Simulation summary

Compound	Case	Theory	Lowest Hirshfeld spin population on one C atom that bears no H	Highest Hirshfeld spin population on one C atom that bears no H	Lowest Hirshfeld spin population on one CH group	Highest Hirshfeld spin population on one CH group	Hirshfeld spin population on the F atom
gaseous 4-FC6H4NH2⁺	doublet, cation of: 4-fluoroaniline	ωB97X-D3(BJ)	0.13	0.25	-0.01	0.15	0.08